Computed values

We ran r2SCAN meta-GGA on monoclinic Pd-Pt-Au compound Pd12Pt5Au in C2/m and found that its nearest neighbours (Pd–Pd) is 2.73 Å, its nearest neighbours (Pt–Pt) is 2.75 Å, its nearest neighbours (Pd–Pt) is 2.76 Å and its nearest neighbours (Pd–Au) is 2.79 Å.

We ran r2SCAN meta-GGA on monoclinic Pt-Ag-Au compound PtAgAu2 in Cm and found that its nearest neighbours (Ag–Au) is 2.84 Å and its nearest neighbours (Pt–Au) is 2.84 Å.

When tetragonal La4SiAs2 in I-42d is calculated with r2SCAN+rVV10, the nearest neighbours (La–As) is 3.03 Å and the nearest neighbours (La–Si) is 3.03 Å.

When MgPtZn4 in F-43m is calculated with r2SCAN meta-GGA, the nearest neighbours (Zn–Zn) is 2.47 Å, the nearest neighbours (Mg–Zn) is 2.90 Å and the nearest neighbours (Pt–Zn) is 2.90 Å.